First-principles data

## AgTiTe3 [P21/m, no. 11]
r2SCAN+rVV10 results
Te 5p electron count per atom (filled states): 4.4
occupied Te 5p band center relative to the Fermi level: -2.59 eV

## WTeSe [C2/m, no. 12]
r2SCAN+rVV10 results
W 5d electron count per atom (filled states): 5.0
occupied W 5d band center relative to the Fermi level: -3.29 eV
Te 5s electron count per atom (filled states): 1.8
occupied Te 5s band center relative to the Fermi level: -11.63 eV
Te 5p electron count per atom (filled states): 4.2
occupied Te 5p band center relative to the Fermi level: -3.28 eV

## Y2Ir4SnGe3 [P-4m2, no. 115]
r2SCAN results
Sn 5p electron count per atom (filled states): 2.6
occupied Sn 5p band center relative to the Fermi level: -4.20 eV
Ge 4s electron count per atom (filled states): 1.4
occupied Ge 4s band center relative to the Fermi level: -9.68 eV
Ge 4p electron count per atom (filled states): 2.9
occupied Ge 4p band center relative to the Fermi level: -4.20 eV

## Y6SiTe5 [C2/m, no. 12]
r2SCAN+rVV10 results
Y 4d electron count per atom (filled states): 2.2
Si 3p electron count per atom (filled states): 3.2
occupied Si 3p band center relative to the Fermi level: -2.29 eV
Te 5s electron count per atom (filled states): 1.6
occupied Te 5s band center relative to the Fermi level: -12.64 eV
Te 5p electron count per atom (filled states): 4.6

## C10H6O2S2 [P21/c, no. 14]
r2SCAN+rVV10 results
S 3p electron count per atom (filled states): 3.7
band center ε_3p − E_VBM of occupied S states: -3.19 eV

## SnSeS [C2/m, no. 12]
r2SCAN+rVV10 results
Sn 5s electron count per atom (filled states): 1.2
band center ε_5s − E_VBM of occupied Sn states: -7.63 eV
Sn 5p electron count per atom (filled states): 2.0
Se 4p electron count per atom (filled states): 4.4
band center ε_4p − E_VBM of occupied Se states: -1.93 eV
S 3p electron count per atom (filled states): 4.6

## ordered Mg0.5Zn0.5Ag [Imm2, no. 44]
r2SCAN results
Ag 4d electron count per atom (filled states): 9.9
occupied Ag 4d band center relative to the Fermi level: -5.34 eV
Zn 3d electron count per atom (filled states): 10
occupied Zn 3d band center relative to the Fermi level: -7.68 eV

## Pd8ZnSb2 [C2/m, no. 12]
r2SCAN results
Sb 5p electron count per atom (filled states): 3.2
occupied Sb 5p band center relative to the Fermi level: -4.48 eV

## La5InTe4 [I4/m, no. 87]
r2SCAN+rVV10 results
La 5d electron count per atom (filled states): 2.1
occupied La 5d band center relative to the Fermi level: -2.66 eV
La 4f electron count per atom (filled states): 0.2
occupied La 4f band center relative to the Fermi level: -2.01 eV
In 5s electron count per atom (filled states): 1.2
occupied In 5s band center relative to the Fermi level: -5.12 eV

## La2NiIrZn4 [Amm2, no. 38]
r2SCAN results
Ir 5d electron count per atom (filled states): 8.3
occupied Ir 5d band center relative to the Fermi level: -2.54 eV
Zn 3d electron count per atom (filled states): 9.9
occupied Zn 3d band center relative to the Fermi level: -7.23 eV

## La4BiSe3 [Pmmm]
r2SCAN+rVV10 results
La 5d electron count per atom (filled states): 2.1
La 4f electron count per atom (filled states): 0.2
occupied La 4f band center relative to the Fermi level: -2.10 eV
Bi 6s electron count per atom (filled states): 1.5
occupied Bi 6s band center relative to the Fermi level: -11.00 eV
Bi 6p electron count per atom (filled states): 3.6

## Pt5Au [C2/m]
r2SCAN results
Pt 5d electron count per atom (filled states): 9.0
occupied Pt 5d band center relative to the Fermi level: -3.20 eV
Au 5d electron count per atom (filled states): 9.7
occupied Au 5d band center relative to the Fermi level: -4.40 eV

## La7AsBr12 [R-3, no. 148]
r2SCAN+rVV10 results
As 4p electron count per atom (filled states): 3.4
occupied As 4p band center relative to the Fermi level: -2.92 eV
Br 4p electron count per atom (filled states): 5.3
occupied Br 4p band center relative to the Fermi level: -5.08 eV

## Li3Ca2TaSe6 [C2/m, no. 12]
r2SCAN results
Ta 5d electron count per atom (filled states): 3.4
Se 4p electron count per atom (filled states): 5.0
band center ε_4p − E_VBM of occupied Se states: -2.01 eV

## C17H16O5 [P-1]
r2SCAN+rVV10 results
C 2p electron count per atom (filled states): 2.7
band center ε_2p − E_VBM of occupied C states: -5.45 eV
H 1s electron count per atom (filled states): 0.7
band center ε_1s − E_VBM of occupied H states: -5.81 eV
O 2p electron count per atom (filled states): 4.3
band center ε_2p − E_VBM of occupied O states: -4.43 eV

## BaLaMnTe4 [P21/m, no. 11]
r2SCAN+rVV10 results
Ba 5p electron count per atom (filled states): 6.0
band center ε_5p − E_VBM of occupied Ba states: -13.63 eV
La 5d electron count per atom (filled states): 1.9
La 4f electron count per atom (filled states): 0.2
band center ε_4f − E_VBM of occupied La states: -1.60 eV
Mn 3d electron count per atom (filled states): 5.5

## NH4SnBr3 [P21, no. 4]
r2SCAN+rVV10 results
Sn 5p electron count per atom (filled states): 1.2
band center ε_5p − E_VBM of occupied Sn states: -3.37 eV
Br 4p electron count per atom (filled states): 5.5
band center ε_4p − E_VBM of occupied Br states: -2.46 eV

## KCu2IBr2 [P21/m]
r2SCAN+rVV10 results
K 3p electron count per atom (filled states): 6.0
band center ε_3p − E_VBM of occupied K states: -13.52 eV
Cu 3d electron count per atom (filled states): 9.8
band center ε_3d − E_VBM of occupied Cu states: -1.32 eV
I 5p electron count per atom (filled states): 5.4
band center ε_5p − E_VBM of occupied I states: -3.32 eV

## Ca2NiCu [P21/m, no. 11]
r2SCAN results
Ni 3d electron count per atom (filled states): 9.1
occupied Ni 3d band center relative to the Fermi level: -1.27 eV
Cu 3d electron count per atom (filled states): 9.8
occupied Cu 3d band center relative to the Fermi level: -3.08 eV

## Y5ZrIr6 [Immm, no. 71]
r2SCAN results
Y 4d electron count per atom (filled states): 2.1
occupied Y 4d band center relative to the Fermi level: -3.03 eV
Zr 4d electron count per atom (filled states): 2.8
occupied Zr 4d band center relative to the Fermi level: -3.27 eV
Ir 5d electron count per atom (filled states): 8.1
occupied Ir 5d band center relative to the Fermi level: -2.77 eV

## AgNiTe [F-43m, no. 216]
r2SCAN results
Te 5p electron count per atom (filled states): 4.5
occupied Te 5p band center relative to the Fermi level: -4.27 eV

## Sr6AsS4 [Cmcm, no. 63]
r2SCAN+rVV10 results
As 4s electron count per atom (filled states): 1.8
occupied As 4s band center relative to the Fermi level: -10.34 eV
As 4p electron count per atom (filled states): 4.9
occupied As 4p band center relative to the Fermi level: -2.28 eV
S 3p electron count per atom (filled states): 5.4
occupied S 3p band center relative to the Fermi level: -4.16 eV

## Sc3RhAg2 [Cmmm, no. 65]
r2SCAN results
Sc 3d electron count per atom (filled states): 1.8
occupied Sc 3d band center relative to the Fermi level: -2.03 eV
Rh 4d electron count per atom (filled states): 8.4
occupied Rh 4d band center relative to the Fermi level: -2.78 eV
Ag 4d electron count per atom (filled states): 9.7
occupied Ag 4d band center relative to the Fermi level: -5.45 eV

## VCr2Ga [Ama2, no. 40]
r2SCAN results
Ga 4p electron count per atom (filled states): 2.7
occupied Ga 4p band center relative to the Fermi level: -3.17 eV